Calculated properties

orthorhombic ScTaPd2Sn2 intermetallic in #31 | r²SCAN | electron density of states mass 1.4 m_e | effective density of conduction states at 300 K 4.3e+19 per cm³ | distance to the next conduction band 0.00 eV | hole mass 0.90 m_e | hole density of states mass 1.7 m_e | effective density of valence states at 300 K 5.5e+19 per cm³
orthorhombic lead yttrium copper selenide (PbYCuSe3) in #63 | r²SCAN | electron density of states mass 2.3 m_e | effective density of conduction states at 300 K 8.7e+19 per cm³ | distance to the next conduction band 0.19 eV | hole mass 1.0 m_e | hole density of states mass 1.5 m_e | effective density of valence states at 300 K 4.8e+19 per cm³